First-principles data

Formula; Space group; Case; Theory; Remark; Result
Pt1 S8 Sn2 Ti1; P-3m1; point defect Bi_{Sn}, 1 out of 6; HSE06+D3(BJ); doubtful: it includes the strain energy of another functional's geometry; substitution energy 2.0 eV
Ba2MnO3; C2/c; -; mTASK; not the ground state; "calculated widest gap near the Fermi level 2.762 eV; calculated gap between filled and empty levels 2.762 eV"
Cs2RuCl2Br4; I4/mmm; neutral Cl-on-Br antisite, 36-atom cell, from the pure elements; DFT (LDA); doubtful: it includes the strain energy of another functional's geometry; formation energy -0.2 eV
Ba2 In3 Sn1 Zn4; C222; point defect Ga_{Zn} (site 2 of 3), 1 out of 12; hybrid DFT (HSE06); -; density of states within about 0.4 eV of the Fermi level 0.328 states/eV per atom
N1 Y5; R-3m; -; PET-OMAD-S (machine-learned potential); -; "elastic constant C44 19.34 GPa; Poisson's ratio (Hill average) 0.254; longitudinal speed of sound in a polycrystal 4.199 km/s; transverse speed of sound in a polycrystal 2.411 km/s; elastic Debye temperature 271.2 K"
B12 Ca1 Sn1; Fm-3m; -; mTASK; -; "calculated widest gap near the Fermi level 0.737 eV; calculated gap between filled and empty levels 0.737 eV"
Mo1 N2 Zn1; P6₃/mmc; (11-20) face, 7.2 Å thick; HISS; -; ionization energy 4.5 eV
Ca1 S2 Se2 Sr1; Pnc2; -; revPBE0; -; calculated band gap 2.6 eV
B1 Co2; I4/mcm; point defect Al_{B}, 1 out of 8; DFT-PBEsol; -; "density of states within about 0.4 eV of the Fermi level 1.085 states/eV per atom; spin polarisation near the Fermi level -46.99 %; net spin moment of the cell 14.33 μB; largest spin moment on one atom 0.994 μB"
Hf4 S1 Se9 Ta1; P1; point defect Ta_{Hf}× (site 3 of 4), 30-atom supercell, referenced to the pure elements; DFT (LDA); doubtful: it includes the strain energy of another functional's geometry; formation energy 1.9 eV
Cl5 Rb2 S1 Ta1; I4mm; point defect N_{S}, 1 out of 4; DFT (r2SCAN); -; "net spin moment of the cell 1 μB; largest spin moment on one atom 0.649 μB"
B1 Ge1 Mn6 Si1; P-6; -; DFT (r2SCAN); -; "density 6.571 g/cm³; mean distance to the nearest neighbour 2.353 Å; lattice constant a 6.427 Å; lattice constant c 3.116 Å; mean distance from Ge to its 9 nearest neighbours 2.538 Å; mean distance from Si to its 9 nearest neighbours 2.489 Å"
Pd1 Sn1 Zr1; P6₃/mmc; point defect V_{Pd}×, 36-atom supercell, referenced to the pure elements; DFT (r2SCAN); -; formation energy 1.5 eV
K1 O2 Tl1; R-3m; (11-20) face, 8.6 Å thick; DFT (LDA); -; electron affinity 3.6 eV
Ba1 Ga2 Se4; Cccm; -; DSH; -; calculated band gap 3.5 eV
Hf1 N7 Nb1 Zr5; R3m; point defect V_{Zr}× (site 2 of 5), supercell of 42 atoms; r2SCAN+SOC; -; density of states within about 0.4 eV of the Fermi level 0.295 states/eV per atom
Co1 Fe1 Ni3; Cmcm; -; HISS; -; net magnetic moment 1.4 μB/atom
Se1 Te1 Y2; R3m; point defect Br_{Se}, 1 out of 7; PET-OMAD-S (machine-learned potential); -; substitution energy 1.4 eV
Rb2TcBr2I4; C2/m; -; MS-B86bl; -; density of states within about 0.2 eV of the Fermi level 1.371 states/eV per atom
Ga4 La2 Pd3 Sn1; P-4m2; point defect Hᵢ×, 30-atom supercell, referenced to the pure elements; DFT (r2SCAN); -; formation energy -0.1 eV
Mo1 S1 Se3 Ta1; P3m1; -; DFT (LDA); -; density of states within about 0.4 eV of the Fermi level 0.362 states/eV per atom
HgZnSeTe; R3m; -; DFT (r2SCAN); -; calculated gap between filled and empty levels 0.137 eV
Al2 Ca1 Cu2; P4/nmm; (100) face, 4.1 Å thick; hybrid DFT (HSE06); doubtful; work function 3.5 eV
Au1 In2 Pd2 Zn1; Cm; -; AM05; -; density of states within about 0.4 eV of the Fermi level 0.265 states/eV per atom